According to PET-OMat-S (machine-learned potential), CsMnFeO6 (space group P312) has an energy relative to the P-31m order of 14.20 meV/atom.
According to r2SCAN-L, TiVS2 (space group P312, trigonal) (remark: doubtful: it includes the strain energy of another functional's geometry) has an energy relative to the P-31m order of -3.055 meV/atom.